{"formula": "tetragonal Ba1 Ca1 O6 Ti2", "sg": "No. 123", "case": "biaxial ε∥ = +0.75%, (001) plane", "xc": "PBEsol", "electron effective mass [m_e]": 0.55}
{"formula": "β-Si3N4", "sg": "P63/m", "case": "-1% biaxial strain in the (10-10) plane", "xc": "PW91", "electron effective mass [m_e]": 0.50, "measured": "Si3N4 (amorphous): electron mass 0.5 m_e (film, approximate value)"}
{"formula": "trigonal Cd5 Mg1 S5 Se1", "sg": "No. 157", "xc": "PBEsol+D3(BJ)", "electron effective mass [m_e]": 0.13}
{"formula": "monoclinic Ge2 Si3", "sg": "No. 8", "case": "at p = 3 GPa", "xc": "PBE", "electron effective mass [m_e]": 0.24}
{"formula": "tetragonal As2 Co2 Ti1 Zr1", "sg": "No. 115", "xc": "LDA", "remark": "doubtful", "electron effective mass [m_e]": 2.00}
{"formula": "orthorhombic YNbO4 (yttrium niobate)", "sg": "No. 65", "xc": "PW91", "electron effective mass [m_e]": 0.89}
{"formula": "trigonal Al8 S3 Se5", "sg": "No. 156", "xc": "PBE+D3(BJ)", "electron effective mass [m_e]": 0.54}
{"formula": "rhombohedral Al1 Ga2 In1 O6", "sg": "No. 146", "xc": "PBEsol", "electron effective mass [m_e]": 0.24}
{"formula": "orthorhombic O6 Pb2 Sc1 Ta1", "sg": "No. 25", "xc": "r2SCAN", "electron effective mass [m_e]": 0.34}
{"formula": "monoclinic Ge1 N8 Si5", "sg": "No. 6", "case": "biaxial ε∥ = -3%, (010) plane", "xc": "GFN1-xTB (tight binding)", "electron effective mass [m_e]": 0.81}
{"formula": "wurtz-stannite Li2CdSnS4", "case": "+3% biaxial strain parallel to (010), zero out-of-plane strain", "xc": "r2SCAN", "electron effective mass [m_e]": 0.28}
{"formula": "NaBaLaTeO6", "sg": "F-43m", "xc": "PBE+D3(BJ)", "remark": "doubtful", "electron effective mass [m_e]": 5.22}
{"formula": "rhombohedral In1 O6 Sc3", "sg": "No. 146", "xc": "LDA", "electron effective mass [m_e]": 0.60}
{"formula": "trigonal Al5 As3 Ga1 P3", "sg": "No. 156", "case": "biaxial ε∥ = +1%, (0001) plane", "xc": "PBEsol", "electron effective mass [m_e]": 0.34}
{"formula": "SiBr4", "sg": "P21/c", "case": "+0.5% biaxial strain in the (100) plane", "xc": "r²SCAN+D3(BJ)", "electron effective mass [m_e]": 0.73}
{"formula": "monoclinic Al3 O6 Y1", "sg": "No. 12", "case": "biaxial ε∥ = -3.6%, (001) plane", "xc": "PBE", "electron effective mass [m_e]": 0.42}